[DFT (r2SCAN)] PdPtZn [I4mm, #107]: N(EF) = 0.35 per eV per atom
[r2SCAN+rVV10] PdVTe4 [Cm, #8]: N(EF) = 0.41 per eV per atom
[DFT (r2SCAN)] Ca2InGe [Amm2, #38]: N(EF) = 0.23 per eV per atom
[DFT (r2SCAN)] Y6Ni2Ga [Immm]: N(EF) = 0.87 per eV per atom